DFT results

Ta3Cr5 (space group P4/mmm)
functional: GGA-PBEsol
lowest Γ-point phonon frequency excluding acoustic modes (imaginary reported as negative): 59.24 cm^-1

orthorhombic BrCN (space group Pmmn), pressure: 4 GPa
functional: rVV10
lowest Γ-point phonon frequency excluding acoustic modes (imaginary reported as negative): 82.60 cm^-1